DFT results

At the r²SCAN level, a (001)-oriented surface of NdPS [Pnma] (terminated by S over S and Nd) shows a vertical relaxation of surface sulfur (negative towards the centre of the slab) of 0.04 Å.
According to r2SCAN+rVV10, the (110) surface of Sn2OF2 [C2/m] (ending in F over Sn) has a vertical relaxation of surface fluorine (negative towards the centre of the slab) of -0.14 Å.
At the r²SCAN level, a (001)-oriented surface of Co4Ga3Al [P4/mmm] (terminated by half a layer of Ga over Co, Ga, Co and Al) shows a vertical relaxation of surface gallium (negative towards the centre of the slab) of -0.16 Å.
According to r²SCAN, the (101) surface of SrRu2Ge2 [I4/mmm] (ending in half a plane of Sr over Ru) has a vertical relaxation of surface strontium (negative towards the centre of the slab) of -0.17 Å.